DFT results

r2SCAN gives 18H-silicon carbide in P3m1 a n_o of 2.561 and an index of refraction for c-polarized light of 2.607. In experiments on SiC (6H, P63mc), the refractive index is 2.65 (at 620 nm, in the basal plane, 293 K). In experiments on SiC (α, P63mc), the refractive index is 2.697 (along c, 298 K).